Simulation summary

[LDA] cubic ScSr2SbO6 [Fm-3m]: m_h* (harmonic average over directions) = 1.092 m0, G_Hill = 104.2 GPa, Young's modulus (Voigt–Reuss–Hill average) = 259.9 GPa, elastic stiffness c11 = 343.0 GPa, elastic stiffness c12 = 85.47 GPa, elastic stiffness c44 = 90.38 GPa
[HISS+SOC] BeCdSe2 [Pmn21] (remark: doubtful): m_h* (harmonic average over directions) = 0.415 m0